Calculated properties

Formula & Symmetry & Case & Theory & Remark & Result \\
\hline
Sc5PSe4 & I4/m & (100) surface, 4.3 Å film & PBEsol & - & surface energy γ 0.96 J/m^2 \\
ordered ZnS₀.₈Te₀.₂ & I4̄, No. 82 & - & BEEF-vdW & - & theoretical band-gap energy 1.84 eV \\
In₅Ga₂P₄As₃ & Cm, No. 8 & neutral As vacancy (site 3 of 3), 42-atom cell & r2SCAN+rVV10 & doubtful: the moment doesn't fit the electron count, so bands are partly filled on this k-mesh & total magnetic moment per cell 0.875 μB; maximum site-projected spin moment 0.098 μB \\
FePt₂ (001) surface & I4/mmm, No. 139 & 11.3 Å film & HSE12s & doubtful: it includes the strain energy of another functional's geometry & surface energy γ 1.35 J/m^2 \\
V₄Mo (0001) surface & R3̄m, No. 166 & 17.4 Å film & HSE06 & - & near-Fermi-level density of states (DOS, window half-width ≈ 0.2 eV) 1.083 states/eV per atom \\
Mn₂Pt₆Ni (001) surface & Fmmm, No. 69 & 11.6 Å film & r2SCAN & not the ground state & total magnetic moment per atom 1.16 Bohr magnetons per atom \\
Ti₈CdCu₃ & C2/m, No. 12 & - & r2SCAN & doubtful: the cell and its end members may not have kept one structure & alloy formation enthalpy from the I4/mmm parent compounds Ti₂Cu and Ti₂Cd 39.41 meV/atom \\
LuH₂O₂Cl & Pnma, No. 62 & N substitutional on O (site 2 of 2), 6.25% N & HSE06 & doubtful: the result may have an error that comes from the set-up or the analysis & maximum site-projected spin moment 0.256 μB \\
Sc₄ZrRh & C2/m, No. 12 & - & PBEsol & - & E_form -0.32 eV per atom \\
Y₂Pd₅Cu₅ & Pmmm, No. 47 & Zr substitutional on Y (18-fold site), 1 in 4 & optB88-vdW & doubtful: it includes the strain energy of another functional's geometry & substitution energy 1.44 eV \\
cadmium oxide (112̄0) surface & P6₃/mmc, No. 194 & 9.6 Å film & r2SCAN & - & E_vac − E_VBM 5.40 eV \\
PbCd₃S₄ (010) surface & Cm, No. 8 & 6.3 Å film & HSE06 & - & theoretical lowest direct band-gap energy E_dir 2.601 eV \\
ZrMoSi & Pnma & W substituting for Mo, 25% W & vdW-DF & - & near-Fermi-level density of states (DOS, window half-width ≈ 0.4 eV) 0.468 states/eV per atom \\
WC-type hafnium monosulfide (112̄0) surface & - & 8.4 Å film & TASK & - & near-Fermi-level density of states (DOS, window half-width ≈ 0.2 eV) 0.414 states/eV per atom \\
neptunium monotelluride & Fm3̄m, No. 225 & Zr substitutional on Np, 1 in 16 & r2SCAN & - & near-Fermi-level density of states (DOS, window half-width ≈ 0.4 eV) 1.291 states/eV per atom; spin polarization around the Fermi energy 64.36 %; total magnetic moment per cell 65.19 μB; maximum site-projected spin moment 4.144 μB \\
MnFe₂Ni₃ & Amm2, No. 38 & - & PBEsol+DMFT & - & largest screened d-shell local moment in the paramagnetic phase 2.587 μB; largest instantaneous d-shell magnetic moment 3.068 μB \\